Crystal, Symmetry, Case, Method, Result, experiment
K3CoF6, Fm-3m, -, DFT-LDA, magnetic moment 0.4 μB/atom, -
BaCr2O6Sn, "P4/mmm, tetragonal", -, GGA-PBEsol, volume 11 Å³/atom, -
diamond cubic elemental silicon, -, -, PET-OMAD-S (machine-learned potential), transverse speed of sound in a polycrystal 4.671 km/s; elastic Debye temperature 568.8 K, "transverse speed of sound 5.34 km/s, Debye temperature 640 K (bulk value)"
As5Ga3In3Sb, "Cm, monoclinic", uniaxial strain ε = +2.25% along [010], GGA-PBE, longest distance from Sb to its first shell of neighbours 2.813 Å; mean transverse strain -0.563 %, -